1. rutile hafnia: PBE total-energy difference E − E_P21/c 13.28 meV atom⁻¹